Computed values

Within DFT (r2SCAN), tetragonal Al$_{2}$NiCo$_{5}$ [No. 139] is found to have a volumetric mass density of 7.469 g/cc, a ⟨d$_{NN}$⟩ of 2.480 Å, a unit cell dimension a of 4.960 Å, a unit cell dimension c of 7.363 Å, an avg. distance from Ni to its 12 NNs of 2.521 Å and an avg. distance from Co to its 12 NNs of 2.521 Å. tetragonal ordered Ge$_{0.125}$Si$_{0.875}$ [No. 115] was studied in PET-OMAD-S (machine-learned potential), where its average volume per atom equals 20 Å^3/atom.